Calculated properties

1. bare Co(0001) substrate, ordered monolayer of the alcohol C10H5F17O (R-OH → RO* + ½ H2, R = 1H,1H,2H,2H-perfluorodecyl), grafting density 3.81 molecules/nm², 2 per simulation cell: BEEF-vdW on rev-vdW-DF2 geometries (remark: not checked against measurements; uncertain by about 0.2 μB) change in the ferromagnetic slab's spin moment on coating 0.0 μB per molecule
2. bare Ni(111) substrate, ordered monolayer of C6H6O (R-OH → RO* + ½ H2, R = phenyl), grafting density 3.85 molecules/nm², 2 per simulation cell: r2SCAN+rVV10 on rev-vdW-DF2 geometries (remark: not checked against measurements; uncertain by about 0.2 μB; a ring has leant over, and binds through its carbons) change in the ferromagnetic slab's spin moment on coating -0.7 μB per molecule